When orthorhombic CsBaI₃ (Pnma) (-2.25% [001] uniaxial strain, lateral dimensions fixed) is calculated with r²SCAN, the CBM effective mass is 0.96 m₀.

We ran MS2 on InGa3P4 (R3m) (-3% biaxial strain in the (0001) plane) and found that its CBM effective mass is 0.37 m₀.

When monoclinic GaAl₃As₄ (Cc) is calculated with GGA-PBEsol (remark: doubtful), the CBM effective mass is 0.10 m₀.

We ran r2SCAN+rVV10 on Cs2S3 (Cmc21) (+3.6% shear strain between [010] and [001]) and found that its CBM effective mass is 0.65 m₀.